compound, symmetry, case, functional, remark, result
clean m-HfO₂(001), -, "C atom (bonded to 2 C and O) of intact adsorbed acetylacetone (enol), areal coverage of 0.95 per square nanometer", HSE06 ΔSCF on r2SCAN+rVV10 geometries, "not checked against measurements; the surface is metastable, as it has a lower form; at best metastable, as a reacted form is lower; a bond of the surface opens", "core-level C 1s binding-energy shift (relative to C bonded to O and 2 C in gaseous Hacac, 1.31, 1.38 and 1.49 Å from its heavy neighbours) -1.10 eV"
Si(OH)(OtBu)3 adsorbed on α-cristobalite SiO2(101) with 4.9 single silanols per nm², -, 0.61 intact molecules per nm², r2SCAN+rVV10, -, "shortest hydrogen bond (O-H···O, from the surface's H to the acceptor) 1.67 Å; largest change in C-O bond length on adsorption 0.021 Å; largest change in Si-O bond length on adsorption 0.020 Å; largest change in O-H bond length on adsorption 0.020 Å"
one excess Ga atom in hydrogenated a-Si with 10% H, -, "q = +1 e, Fermi level in mid-gap, arithmetic mean over the global-minimum sites of the cells", HSE06 on r2SCAN geometries, not checked against measurements; a learned potential made the glass, solution energy (against a free Ga atom) -2.55 eV
clean Ru(0001) vs. SiOCH modelled as methylated a-SiO₂ with 2.8 Si-CH₃/nm² and 1.4 OH/nm², -, "initial uptake of (1-ethyl-1,4-cyclohexadiene)(ethylbenzene)ruthenium after the inhibitor aniline (100 Pa; a layer with a one-molecule gap in each cell wherever it stays), partial pressure of the precursor: 10 Pa", transition-state theory on rev-vdW-DF2//r2SCAN+rVV10 (no better than guessing on published processes), "this method missed its lab check on sticking probabilities; first steps on ideal surfaces, not a film's selectivity; one patch of a glass that a learned potential made; the limits are for a further step that takes 1 s or no time; the slab may have a lower form; this approach missed its lab check on selectivity; uptake on Ru(0001) may be too high; uptake on SiOCH is rough", lower limit of log10 of the uptake rate on Ru(0001) over that on SiOCH (150 °C) 13.2; lower limit of log10 of the uptake rate on Ru(0001) over that on SiOCH (250 °C) 11.9; lower limit of log10 of the uptake rate on Ru(0001) over that on SiOCH (350 °C) 11.0; upper limit of log10 of the uptake rate on Ru(0001) over that on SiOCH (150 °C) 15.8; upper limit of log10 of the uptake rate on Ru(0001) over that on SiOCH (250 °C) 16.6; upper limit of log10 of the uptake rate on Ru(0001) over that on SiOCH (350 °C) 16.4
the reaction Ru(PhEt)(chd)* → Ru(chd)* + PhEt* on Ru(0001) precovered with 7.5 NH per nm², -, "1.59 nm² cell, PhEt: ethylbenzene, chd: 1,3-cyclohexadiene", harmonic transition-state theory on RPBE//rev-vdW-DF2, "DFT didn't follow the whole path; may be too fast, as any rise to the separated fragments isn't counted; the reactant is unbound in this method, so this means little", log10 of the forward rate constant in s⁻¹ (200 °C) -10.9; log10 of the forward rate constant in s⁻¹ (300 °C) -6.8; log10 of the forward rate constant in s⁻¹ (400 °C) -3.9
amorphous GaZnO_x (Ga/Zn = 1/1), -, "Ga atom (neighbours O at 1.83, 1.83 and 1.92 Å; nearest metal Ga at 2.61 Å; 4.38 Å from the defect) with the most spin in its sphere at an O vacancy holding one H (charge 0; as H on metal; the missing O was bonded to 3 Ga; nearest metals Ga at 1.8 Å, Ga at 1.9 Å, Ga at 2.3 Å, Zn at 3.1 Å and Zn at 3.2 Å)", HSE06 on r2SCAN geometries, not checked against measurements; a learned potential made the glass; this method's Ga and In couplings were 30 to 70% too small in two measured radicals; the isotropic part lacks core polarization; this form is never the stable one in HSE06, isotropic ⁶⁹Ga hyperfine coupling 1654 MHz; principal ⁶⁹Ga hyperfine value (smallest in size) 1584 MHz; principal ⁶⁹Ga hyperfine value (middle in size) 1588 MHz; principal ⁶⁹Ga hyperfine value (largest in size) 1790 MHz
alpha-Al2O3, R-3c, "Zr on Al's site next to interstitial H, charge 0, C3 symmetry, local vibrational mode: the 2nd highest of 2, 2-fold degenerate", DFT-r2SCAN, -, harmonic wavenumber 1209 cm-1; harmonic wavenumber (D in place of the defect's H) 892 cm-1
the gas-phase ion-pair formation e⁻ + c-C4F7 → c-C4F6⁺ + F⁻ + e⁻, -, parent molecule: heptafluorocyclobutyl radical, PBE0-D3(BJ)//ωB97X-D3(BJ), not checked against measurements, thermochemical threshold energy at 0 K 9.98 eV